[LAK on r2SCAN geometries] amorphous InGaZnO4, Ga atom (bonded to 4 O; 3.65 Å from the defect) at interstitial H (charge -1; as a hydroxyl; nearest metals Ga at 2.5 Å, Zn at 2.7 Å, In at 3.0 Å, In at 3.2 Å and Zn at 3.6 Å) (remark: such values missed their lab check; a learned potential made the glass; metals trap two of the electrons, and in HSE06 such forms are almost never as stable as charge +1; includes a lasting rearrangement of the glass): ⁷¹Ga QCC (C_Q) = -9.4 MHz